Computed values

[HISS] interstitial H near the interface of Si3N4 on the polar faces of GaN, 0.0 Å into the amorphous Si3N4 from interface 2, the N face, (000-1), of GaN against Si3N4, bonded to 1 N at charge +1, bonded to 1 N at charge -1 (remark: one site in one model; a metastable level in HSE06; the H stays a proton, with its electrons on the stack's own atoms; the same calculation in HSE06 missed its lab check): 0/-1 CTL relative to the GaN VBM = 1.05 eV
[HISS] Al2O3/GaN(0001) interface with a nearby nitrogen vacancy, 1.5 Å into the GaN from interface 1, the Ga face, (0001), of GaN against Al2O3 (remark: one site in one model; one charge is only metastable; the same calculation in HSE06 missed its lab check): -1/-2 CTL relative to the GaN VBM = 4.79 eV, -1/-3 CTL relative to the GaN VBM = 4.60 eV, -2/-3 CTL relative to the GaN VBM = 4.42 eV
[HISS] H interstitial near the interface of pseudomorphic Al0.25Ga0.75N with GaN(0001), 5.3 Å into the GaN from interface 1, the Ga face, (0001), of GaN against Al0.25Ga0.75N, bonded to 1 N at charge +1, bonded to 3 Ga at charge -1 (remark: one site in one model; one charge is only metastable; the same calculation in HSE06 missed its lab check): +1/0 CTL relative to the GaN VBM = 4.29 eV
[HSE06] an N vacancy near the interface of SiO2 on GaN(1-100), 1.8 Å into the GaN from interface 2, at a site bonded to 4 Ga (remark: one site in one model; one charge is only metastable; the defect moves or rebonds away from this site; a charge may be bound only by the small cell; this method missed its lab check): +3/+2 CTL relative to the GaN VBM = -0.72 eV, EC − Et (+3/+2, GaN) = 3.93 eV, +3/+2 trap level above the valence band edge of amorphous SiO2 = 0.55 eV, CTL (+3/+2) depth below the a-SiO2 CBM = 6.92 eV